DFT results

## LiHf2H6 in Immm
r²SCAN results
crystallographic density D_x: 8.09 g/cm3
energy relative to competing phases: -2 meV/atom
cohesive energy E_c: 3.65 eV/atom
density of states at the Fermi level: 0.17 per eV per atom

## δ-Cr
r²SCAN results
crystallographic density D_x: 7.54 g/cm3
energy relative to competing phases: 355 meV/atom
cohesive energy E_c: 3.13 eV/atom
density of states at the Fermi level: 0.46 per eV per atom
experiment: density = 7.152 g/cm³ (Cr3Si type); Cr (Im-3m): cohesive energy = 95 kcal/mol (298 K)

## KAlO2 in Fd-3m
r²SCAN results
crystallographic density D_x: 2.56 g/cm3
energy relative to competing phases: 80 meV/atom
cohesive energy E_c: 5.26 eV/atom

## Y2VO5 in C2/c
r2SCAN+U results
crystallographic density D_x: 4.57 g/cm3
energy relative to competing phases: 68 meV/atom

## Co4Al5Si in C2/m
r²SCAN results
crystallographic density D_x: 5.09 g/cm3
energy relative to competing phases: 99 meV/atom
cohesive energy E_c: 4.54 eV/atom
density of states at the Fermi level: 0.54 per eV per atom

## AuGaSe2 in I-42d
r2SCAN+rVV10 results
crystallographic density D_x: 7.29 g/cm3
energy relative to competing phases: 107 meV/atom
cohesive energy E_c: 3.41 eV/atom

## FeGaSi in Fddd
r²SCAN results
crystallographic density D_x: 6.40 g/cm3
energy relative to competing phases: 146 meV/atom
cohesive energy E_c: 4.11 eV/atom
density of states at the Fermi level: 0.46 per eV per atom

## ZrTi2Ni in Cmcm
r²SCAN results
crystallographic density D_x: 6.03 g/cm3
energy relative to competing phases: 15 meV/atom
cohesive energy E_c: 5.13 eV/atom
density of states at the Fermi level: 0.65 per eV per atom

## K5Sc3F14 in P4/mnc
r²SCAN results
crystallographic density D_x: 2.75 g/cm3
energy relative to competing phases: 4 meV/atom
cohesive energy E_c: 5.05 eV/atom

## scheelite-type BaMoO4 in I41/a
r2SCAN+U results
crystallographic density D_x: 4.91 g/cm3
energy relative to competing phases: -113 meV/atom
experiment: density = 4.975 g/cm³ (298 K)

## Th2CuB10 in Pbam
r²SCAN results
crystallographic density D_x: 7.89 g/cm3
energy relative to competing phases: -9 meV/atom
cohesive energy E_c: 6.50 eV/atom
density of states at the Fermi level: 0.19 per eV per atom

## Ru2Si in Pnma
r²SCAN results
crystallographic density D_x: 9.81 g/cm3
energy relative to competing phases: 39 meV/atom
cohesive energy E_c: 6.15 eV/atom
density of states at the Fermi level: 0.73 per eV per atom
experiment: density = 9.749 g/cm³ (X-ray)

## Ti8N5 in R-3m
r²SCAN results
crystallographic density D_x: 5.04 g/cm3
energy relative to competing phases: 25 meV/atom
cohesive energy E_c: 6.32 eV/atom
density of states at the Fermi level: 0.61 per eV per atom

## LiSiB in F-43m
r²SCAN results
crystallographic density D_x: 2.45 g/cm3
energy relative to competing phases: 37 meV/atom
cohesive energy E_c: 4.32 eV/atom

## YC in C2/m
optB86b-vdW results
crystallographic density D_x: 4.71 g/cm3
energy relative to competing phases: 89 meV/atom
density of states at the Fermi level: 0.66 per eV per atom

## wolframite-type MnMoO4 in P2/c
r²SCAN results
crystallographic density D_x: 5.32 g/cm3
energy relative to competing phases: -58 meV/atom
cohesive energy E_c: 5.53 eV/atom
experiment: MnMoO4 (monoclinic, C2/m): density = 4.05 g/cm³ (298 K)

## Ba3SiO5 in I4/mcm
r²SCAN results
crystallographic density D_x: 5.75 g/cm3
energy relative to competing phases: -5 meV/atom
cohesive energy E_c: 5.93 eV/atom

## Li2Mn3TiO8 in C2/m
r2SCAN+U results
crystallographic density D_x: 4.07 g/cm3
energy relative to competing phases: 18 meV/atom

## Li6ZnO4 in P42/nmc
r²SCAN results
crystallographic density D_x: 2.91 g/cm3
energy relative to competing phases: -10 meV/atom
cohesive energy E_c: 3.96 eV/atom

## Fe5Ga3Ge2 in P4/mmm
r²SCAN results
crystallographic density D_x: 7.83 g/cm3
energy relative to competing phases: 176 meV/atom
cohesive energy E_c: 3.88 eV/atom
density of states at the Fermi level: 0.40 per eV per atom

## Ba2(O2)F2 in C2/m
r2SCAN+rVV10 results
crystallographic density D_x: 5.38 g/cm3
energy relative to competing phases: 18 meV/atom
cohesive energy E_c: 5.16 eV/atom

## hexagonal Ge2Sb2Te5 in P-3m1
r2SCAN+D4 results
crystallographic density D_x: 6.17 g/cm3
energy relative to competing phases: 30 meV/atom
density of states at the Fermi level: 0.05 per eV per atom
experiment: density = 6.35 g/cm³ (trigonal, single crystal, X-ray density)

## Ba2HfO4 in I4/mmm
r²SCAN results
crystallographic density D_x: 7.34 g/cm3
energy relative to competing phases: -10 meV/atom
cohesive energy E_c: 6.54 eV/atom

## Al2GeO5 in Pnnm
r²SCAN results
crystallographic density D_x: 3.79 g/cm3
energy relative to competing phases: 22 meV/atom
cohesive energy E_c: 5.90 eV/atom

## Sr4PI5 in C2/m
r²SCAN results
crystallographic density D_x: 4.05 g/cm3
energy relative to competing phases: 8 meV/atom
cohesive energy E_c: 3.54 eV/atom

## TaPtSi in Pnma
r²SCAN results
crystallographic density D_x: 14.83 g/cm3
energy relative to competing phases: -34 meV/atom
cohesive energy E_c: 6.86 eV/atom
density of states at the Fermi level: 0.48 per eV per atom

## Fe3Ni2 in P4/mmm
r²SCAN results
crystallographic density D_x: 8.38 g/cm3
energy relative to competing phases: 19 meV/atom
cohesive energy E_c: 4.72 eV/atom
density of states at the Fermi level: 0.67 per eV per atom

## Ni3Sn4 in C2/m
GGA-PBEsol results
crystallographic density D_x: 8.84 g/cm3
energy relative to competing phases: -15 meV/atom
density of states at the Fermi level: 0.40 per eV per atom
experiment: density = 8.65 g/cm³ (298 K)

## orthorhombic YMnO3 in Pnma
r²SCAN results
crystallographic density D_x: 5.65 g/cm3
energy relative to competing phases: -24 meV/atom
cohesive energy E_c: 6.20 eV/atom
experiment: YMnO3 (hexagonal, P63cm): density = 5.14 g/cm³ (single crystal)

## YMn8Fe4 in Cm
r²SCAN results
crystallographic density D_x: 6.72 g/cm3
energy relative to competing phases: 66 meV/atom
cohesive energy E_c: 3.71 eV/atom
density of states at the Fermi level: 0.72 per eV per atom

## HfZrO4 in P21/c
r²SCAN results
crystallographic density D_x: 7.27 g/cm3
energy relative to competing phases: 52 meV/atom
cohesive energy E_c: 7.62 eV/atom

## ZnAl2Se2S2 in Imma
r²SCAN results
crystallographic density D_x: 4.15 g/cm3
energy relative to competing phases: 37 meV/atom
cohesive energy E_c: 3.86 eV/atom